- rhombohedral Al3 Nd2 Ru1 in R3̄m: GGA-PBE (remark: 4f moments left out) magnetic moment per atom 0.0 Bohr magnetons per atom
- monoclinic B1 Cr1 F5 in C2: r²SCAN+U magnetic moment per atom 0.0 Bohr magnetons per atom